Computed values

Al3Ru2Ti (Pmmm) / PET-OMat-S (machine-learned potential) / E_f: -0.50 eV atom⁻¹
Sr2MgOsO6 (Fm-3m) / MACE-MPA-0 (machine-learned potential) / cell volume per atom: 12.7 Å3/atom